lead metastannate (space group R-3c) | LDA (remark: doubtful: it includes the strain energy of another functional's geometry) | energy relative to the Fd-3m structure: -105.6 meV/atom
tetragonal perovskite sodium metatantalate | MACE-MPA-0+D3(BJ) (machine-learned potential) | energy relative to the Fd-3m structure: -114.7 meV/atom